Computed values

Q: What does hybrid DFT (HSE06) give for Ir on Sc's site in ScAl7N8 (Cm) (an ordered alloy, with the pure elements as reservoirs) (remark: a hybrid suits this metal reservoir poorly; not checked against measurements)?
A: The formation energy with Fermi level in mid gap is 7.43 eV, the most stable charge with Fermi level in mid gap is 0.00 e, the formation energy with Fermi level at valence band top (charge +2) is 2.95 eV, the formation energy with Fermi level at valence band top (charge +1) is 4.83 eV, the formation energy with Fermi level at valence band top (charge 0) is 7.43 eV and the formation energy with Fermi level at valence band top (charge -1) is 10.74 eV.